DFT results

Task: estimate the r2SCAN result for neutral interstitial Sc in Sc4SbTe3 (Cmmm, No. 65) (32-atom cell, from the pure elements).
Answer: formation enthalpy 3.1 eV

Task: estimate the PET-MAD-S 1.6 (machine-learned potential) result for a neutral Sc vacancy defect (site 3 of 3) in Sc5O2 (P-1, No. 2) (28-atom cell, Sc-rich).
Answer: formation enthalpy 2.1 eV

Task: estimate the r²SCAN+D4 result for a neutral Se vacancy defect (site 7 of 7) in In8Se7S (P3m1, No. 156) (48-atom cell, from the pure elements) (remark: doubtful: it includes the strain energy of another functional's geometry).
Answer: formation enthalpy 2.6 eV

Q: What does PET-OMAD-S (machine-learned potential) give for a neutral In vacancy (next to 4 Ca and 8 In) in Ca2AgIn5 (I4/mmm) (32-atom cell, from the pure elements)?
A: The formation enthalpy is 0.9 eV.